Simulation summary

a free-standing (001) film of 6 cation layers cut from antipolar orthorhombic (Pbca) HfO2 (indexed on a 10.0 × 5.2 × 5.0 Å cell, with 2 HF taken up on each face per 52 Å² cell) was studied in one-shot HSE06 on r2SCAN+rVV10 orbitals and geometries (remark: not checked against measurements; sensitive to the arrangement of H), where its IP − IP_bare (each from the bulk valence band edge and averaged over both faces) equals 0.48 eV.
Within one-shot HSE06 on r2SCAN+rVV10 orbitals and geometries, a free-standing (111) slab of polar orthorhombic (Pca21) ZrO2 with 5 cation layers (polar axis [001], (1×2) surface cell of 92 Å² with 1 × (OH⁻ adsorbed on the P+ surface, H⁺ on the P− surface)) (remark: not checked against measurements; sensitive to the arrangement of H) is found to have an IP − IP_bare (each from the bulk valence band edge and averaged over both faces) of -0.52 eV.